tetragonal YC₂ (I4/mmm), +2% axial strain in the [110] direction / N12 / minimum optical phonon frequency ω_min at the Γ point (imaginary modes negative): 294.8 cm⁻¹
monoclinic GaInCdSe₂Te₂ (C2) / r2SCAN / minimum optical phonon frequency ω_min at the Γ point (imaginary modes negative): 49.32 cm⁻¹ / average ε_∞: 7.372 / orientationally averaged refractive index in the long-wavelength limit: 2.715
rhombohedral SnInNi₃Se₂ (R3̄m) / PBEsol / minimum optical phonon frequency ω_min at the Γ point (imaginary modes negative): 84.50 cm⁻¹ / basal-plane resistivity due to electron-phonon scattering at 300 K: 29.97 μΩ·cm / ρ_ph(300 K) along c: 67.89 μΩ·cm / λ_ep: 0.417 / mean free path of electrons at 300 K: 4.731 nm
orthorhombic MoScN₃ (Ama2), +4.5% biaxial (100) strain at constant perpendicular cell length / MACE-MPA-0 (machine-learned potential) / minimum optical phonon frequency ω_min at the Γ point (imaginary modes negative): -97.91 cm⁻¹
tetragonal MgK₂SiS₄ (I4̄2m) / vdW-DF-C09 / minimum optical phonon frequency ω_min at the Γ point (imaginary modes negative): 108.4 cm⁻¹
rhombohedral ZnAuNiY (R3m), +2.25% biaxial (0001) strain at constant perpendicular cell length / HSE06 / minimum optical phonon frequency ω_min at the Γ point (imaginary modes negative): 82.19 cm⁻¹
monoclinic AuGeAs₂ (C2/m), (100) biaxial strain, ε = +3% / PBEsol / minimum optical phonon frequency ω_min at the Γ point (imaginary modes negative): 50.59 cm⁻¹
monoclinic AlSc₂N₃ (C2/m), in the unit cell of Sc₂GaN₃ / r2SCAN / minimum optical phonon frequency ω_min at the Γ point (imaginary modes negative): -83.50 cm⁻¹
trigonal InCu₂LaO₄ (P3̄m1) / r2SCAN / minimum optical phonon frequency ω_min at the Γ point (imaginary modes negative): 30.16 cm⁻¹
monoclinic GaIn₃AsSb₃ (Pm) / r2SCAN / minimum optical phonon frequency ω_min at the Γ point (imaginary modes negative): 32.37 cm⁻¹
hexagonal Sn₂CGe (P6₃mc), -3.6% biaxial (101̄0) strain at constant perpendicular cell length / PBEsol / minimum optical phonon frequency ω_min at the Γ point (imaginary modes negative): 25.92 cm⁻¹
AgAcPH (P4/nmm), +3.6% shear strain between [100] and [001] / SevenNet-0 (machine-learned potential) / minimum optical phonon frequency ω_min at the Γ point (imaginary modes negative): 54.98 cm⁻¹
monoclinic TlK₂RbCl₄ (P2/m) / r2SCAN / minimum optical phonon frequency ω_min at the Γ point (imaginary modes negative): 35.81 cm⁻¹ / average ε_∞: 2.615 / orientationally averaged refractive index in the long-wavelength limit: 1.617
tetragonal CuPdHf₄ (P4/mmm) / SevenNet-0 (machine-learned potential) / minimum optical phonon frequency ω_min at the Γ point (imaginary modes negative): 44.94 cm⁻¹
cubic Ir₇Ti (Fm3̄m), (001) biaxial strain, ε = +1% / PBEsol / minimum optical phonon frequency ω_min at the Γ point (imaginary modes negative): 100.0 cm⁻¹
orthorhombic Cd₂Ca₂AsS₂Cl (Imm2) / r2SCAN / minimum optical phonon frequency ω_min at the Γ point (imaginary modes negative): -33.36 cm⁻¹
tetragonal AlInZr₂ (P4/mmm) / SG4 / minimum optical phonon frequency ω_min at the Γ point (imaginary modes negative): 105.7 cm⁻¹
orthorhombic ScCuO₂ (Pna2₁), in the unit cell of CuGaO₂ / PBEsol / minimum optical phonon frequency ω_min at the Γ point (imaginary modes negative): 47.53 cm⁻¹
tetragonal In₂RhPt (P4/mmm) / HSE06 / minimum optical phonon frequency ω_min at the Γ point (imaginary modes negative): 90.72 cm⁻¹
trigonal Ga₃InNSb₃ (P3m1) / PET-MAD-S 1.6 (machine-learned potential) / minimum optical phonon frequency ω_min at the Γ point (imaginary modes negative): -92.10 cm⁻¹
TiMo2S5Se (P3m1) / GFN1-xTB (tight binding) (remark: doubtful: it relaxed to a cell whose proportions differ from the given one's by over 8%) / minimum optical phonon frequency ω_min at the Γ point (imaginary modes negative): 18.51 cm⁻¹
3R-NbSe2 (R3m) / GFN1-xTB (tight binding) (remark: doubtful: it relaxed to a cell whose proportions differ from the given one's by over 8%) / minimum optical phonon frequency ω_min at the Γ point (imaginary modes negative): 94.60 cm⁻¹
cubic AlCoMn₂ (F4̄3m), (110) biaxial strain, ε = -3% / r2SCAN (remark: doubtful: the run may have ended in a false, metastable or unconverged electronic or spin state) / minimum optical phonon frequency ω_min at the Γ point (imaginary modes negative): 160.7 cm⁻¹
trigonal SbSe (P3̄m1), in the unit cell of SbS / r²SCAN+D3(BJ) / minimum optical phonon frequency ω_min at the Γ point (imaginary modes negative): 23.91 cm⁻¹